Simulation summary

Ir₂SrAs₂ (#139) by HSE06 hybrid DFT => lowest ω_opt(Γ) (< 0 if imaginary) 89.23 1/cm
ZrSc₂N₃ (#71) by DFT (PBEsol) => lowest ω_opt(Γ) (< 0 if imaginary) 217.8 1/cm, electron-phonon coupling strength λ 0.330, electron mean free path at room temperature 13.54 nm
InTlK₂Cl₈ (#82), 1 GPa by DFT (PBEsol) => lowest ω_opt(Γ) (< 0 if imaginary) 34.49 1/cm, average electronic part of the relative permittivity 3.114, n_avg (long-wavelength limit, mean over directions) 1.765, extraordinary minus ordinary refractive index -0.010
BaSiF (R-3m) by DFT (PBEsol) => calculated band gap 0.0 eV